Computed values

Si(111), with one Cl on each top Si atom, surface Si atom (bonded to 4 Si; 2.8 Å below the surface's top heavy atom; one of 9 alike) by r2SCAN+rVV10 => shortest Si–Si bond length 2.35 Å, maximum Si–Si bond length 2.36 Å